First-principles data

Ta2AlO6 in P42/mnm, (001) surface, 17.9 Å film / HSE06 hybrid DFT / ionization potential (IP) 5.57 eV
Sr2GeO4(010) slab in Fddd, 5.2 Å film / DFT (PBEsol) / E_vac − E_CBM 2.63 eV
SrCaAuN in Cmcm, (110) surface, 10.8 Å film / HISS / calculated minimum direct band gap 0.672 eV
MgOsO4(010) slab in Cmmm, 13.0 Å film / HSE12+SOC (remark: doubtful: it includes the strain energy of another functional's geometry) / surface energy γ 0.72 J/m²
Sc4In2Al2ON7 in Cm, middle pair / r2SCAN meta-GGA / d_min(O–O) 3.280 Å
PdAgS4(010) slab in P2/c, 11.6 Å film / HSE06 hybrid DFT (remark: doubtful: it includes the strain energy of another functional's geometry) / surface energy γ 0.12 J/m²
cubic Rb2PdI6(111) slab, 19.1 Å film / SCAN+rVV10 (remark: doubtful: it includes the strain energy of another functional's geometry) / surface energy γ 0.14 J/m²
Cd2Zn3Se5 in R3m / r2SCAN+D3(BJ)-ATM / calculated minimum direct band gap 1.291 eV
MgCrF6 in P312 / DFT (PBEsol) / polycrystalline shear wave velocity 3.268 km/s / elastic Debye temperature θ_D 480.8 K
Ni2CuAl4 in C2/m / optPBE-vdW (remark: doubtful) / E_f -0.42 eV per atom
Ag4TeSe2S3 in C2/m / LDA (VWN) / electronic density of states near the Fermi level (within about 0.4 eV) 0.478 states/eV per atom
MgAuSb in I-4m2, neutral Mg vacancy, under -2% of biaxial strain in the (001) plane, 24-atom cell / DFT (PBEsol) / average outward relaxation of the first-neighbor shell around the defect 0.012 Å / greatest distance moved by any host atom 0.070 Å
NaTaN2 in I-42d, O substituting for N, 1 in 16 / HSE06 hybrid DFT / calculated width of the largest electronic gap close to E_F 3.344 eV / calculated highest occupied to lowest unoccupied eigenvalue gap 0.000 eV
Pt5NiP in P4/mmm, Sb-on-P substitution, 1 in 4 / HSE06 hybrid DFT (remark: not the ground state; doubtful) / electronic density of states near the Fermi level (within about 0.4 eV) 0.586 states/eV per atom
UIr2Ge2 in P4/nmm / r2SCAN meta-GGA (remark: not the ground state) / magnetization M 0.51 μB/atom
Ba3Zn4Si4 in Immm, neutral Zn vacancy (3-fold site), 33-atom cell / optPBE-vdW / electronic density of states near the Fermi level (within about 0.4 eV) 0.381 states/eV per atom
RuRh3(111) slab in Pm-3m, 8.7 Å film / DFT (PBEsol) / electron work function 5.28 eV
HfZrN2 in Pmmn, Na substituting for Hf, 1 in 8 / HSE12 / electronic density of states near the Fermi level (within about 0.4 eV) 0.190 states/eV per atom
Ta6Mo5Co(001) slab in Immm, 20.2 Å film / DFT (PBEsol) / surface energy γ 3.10 J/m²
VAu3 in Pmmn, Ta-on-vanadium substitution, 1 in 8 / TM (remark: doubtful: it includes the strain energy of another functional's geometry) / substitution energy -0.12 eV
Na3TeH in P63/mmc, I substituting for Te, 1 in 6 / r2SCAN meta-GGA / substitution energy 1.46 eV
SrAuO2 in C2/m / r2SCAN+D3(BJ)-ATM / calculated width of the largest electronic gap close to E_F 1.835 eV / calculated highest occupied to lowest unoccupied eigenvalue gap 1.835 eV
Ba2LaPd4Sn3 in P-4m2, neutral Pd vacancy (site 2 of 3), 30-atom cell, from the pure elements / DFT (PBEsol) / formation energy E_f 1.26 eV
Ga2Se2Te in Cc, neutral Te vacancy, 40-atom cell, from the pure elements / r2SCAN meta-GGA (remark: doubtful: it includes the strain energy of another functional's geometry) / formation energy E_f 2.38 eV